First-principles data

compound  space group  functional  result  measured
beta-Ga2O3  C2/m  r2SCAN meta-GGA  ρ 5.93 g cm⁻³; formation energy ΔEcp relative to the most competing phases -335 meV/atom; cohesion energy 4.93 eV atom⁻¹  density = 5.88 g/cm³ (β, X-ray density), cohesive energy = 4.9031 eV per atom (β, monoclinic, 0 K)
Bi2O3  C2/m  G0W0 with spin-orbit coupling  calculated bandgap energy 2.92 eV  Bi2O3 (phase not stated): band gap = 2.8 eV (n-type electrode)
HgMo3Ti3  P4/nmm  r2SCAN meta-GGA  cell volume per atom 16.5 Å3/atom  -
cubic In2Ge2O7  -  the study of doping limits (r2SCAN, against HSE06's band edges)  p-type doping limit relative to the valence band maximum 1.53 eV; upper limit of the Fermi level under n-type doping, measured down from the CBM -0.89 eV  -